* perovskite CdVO3 in Pnma: DFT-LDA (remark: doubtful) energy relative to the Cmcm structure -78.67 meV/atom
* YSi in Fm-3m: GGA-PBEsol (remark: doubtful: it includes the strain energy of another functional's geometry) energy relative to the Cmcm structure 427.4 meV/atom